Simulation summary

compound; symmetry; system; method; result
black phosphorus (P); Cmce; (010) surface; r2SCAN meta-GGA; VBM depth below vacuum 4.78 eV
La5Os2O12; C2/m; -; r2SCAN with the gap of HSE06, with independent particles; "thin-film extinction coefficient (k) at λ = 365 nm 0.12; real part of the film's complex refractive index at 365 nm 2.62"
ordered Ga0.5Al0.5N(210) slab; Pna2_1; -; r2SCAN meta-GGA; surface energy per unit area 2.20 J/m²
PbLu2S4; Pnma; -; HSE06 hybrid DFT; computed energy band gap 2.90 eV
PdAu3; I4/mmm; -; r2SCAN+rVV10; atomic volume 16.5 A^3/atom
MgInGaO4(110) slab; P4_122; -; r2SCAN meta-GGA; VBM depth below vacuum 6.09 eV
ZrIn; P4/mmm; -; r2SCAN meta-GGA; "crystal density 7.80 g/cm^3; energy relative to competing phases -35 meV atom⁻¹; density of states at the Fermi energy 0.58 per eV per atom"
Ag2In2SeS3; C2; -; HSE06 hybrid DFT; computed energy band gap 1.33 eV
Y2Mn2Ni15; R-3m; -; r2SCAN meta-GGA; atomic volume 12.6 A^3/atom
La3Ga5O12; Ia-3d; -; HSE06 hybrid DFT; enthalpy of formation -2.61 eV atom⁻¹
ScSi2; Cmmm; -; r2SCAN meta-GGA; total magnetic moment per atom 0.00 μ_B/atom
GaGeO3; P-31m; -; r2SCAN, from the elastic constants; "v_L (polycrystal) 6.60 km s⁻¹; shear-wave speed in the polycrystal 3.53 km s⁻¹; Debye characteristic temperature from elastic data 495 K"
monoclinic CaGa2O4(10-1) slab; -; -; r2SCAN meta-GGA; surface energy per unit area 1.19 J/m²
Ca4Bi2O; I4/mmm; -; r2SCAN meta-GGA; "crystal density 5.34 g/cm^3; energy relative to competing phases -59 meV atom⁻¹; cohesive energy per atom 3.98 eV atom⁻¹"
Sc3Cu2Ga; P-3m1; (10-18) surface; r2SCAN meta-GGA; surface energy per unit area 1.53 J/m²
Cd3ZnTe4; P-43m; -; r2SCAN+rVV10; "crystal density 5.77 g/cm^3; energy relative to competing phases 8 meV atom⁻¹; cohesive energy per atom 2.47 eV atom⁻¹"